Simulation summary

Q: What does r²SCAN give for an O atom (bonded to 3 In and 1 Ga; 2.42 Å from the defect) at interstitial H (charge -1; as H on metal; nearest metals Ga at 1.7 Å, In at 1.9 Å, In at 2.3 Å, Zn at 3.2 Å and Ga at 3.5 Å) in amorphous oxide with a metal composition of In:Ga:Zn = 3:1:2 (remark: such values missed their lab check; a learned potential made the glass; usually not the lowest form at this charge)?
A: The electric quadrupole coupling constant C_Q of the O-17 nucleus is -1.55 MHz and the η (EFG) is 0.71.

Q: What does LAK on r2SCAN geometries give for an O atom (bonded to 2 In, 1 Ga and 1 Zn; 2.93 Å from the defect) at an O vacancy (charge +2; the missing O was bonded to 1 In, 1 Ga and 1 Zn; nearest metals Ga at 2.4 Å, In at 2.5 Å, Zn at 2.6 Å, Ga at 2.8 Å and Zn at 3.3 Å) in InGaZnO<sub>4</sub> (amorphous, low density, 5.24 g/cm³) (remark: such values missed their lab check; a learned potential made the glass)?
A: The electric quadrupole coupling constant C_Q of the O-17 nucleus is 2.78 MHz.